DFT results

| compound | symmetry | system | observed | method | CBM depth below vacuum [eV] |
|---|---|---|---|---|---|
| cubic SnO<sub>2</sub> (tin dioxide) | Fd-3m | (001) slab, d<sub>slab</sub> = 6.7 Å | SnO2 (P42/mnm): electron affinity = 4.8 eV | HSE06@PBE | 4.84 |
| tetragonal Cs<sub>2</sub>MgI<sub>4</sub> | I4/mmm | (100) slab, d<sub>slab</sub> = 11.6 Å | - | r2SCAN | 2.24 |
| Pt<sub>3</sub>NiO<sub>8</sub> | - | neutral nickel antisite on the platinum site in a sheet, 36-site supercell | - | r2SCAN | 6.60 |
| orthorhombic SrAg<sub>2</sub>GeS<sub>4</sub> | I222 | (001) slab, d<sub>slab</sub> = 11.4 Å | - | optB88-vdW | 4.28 |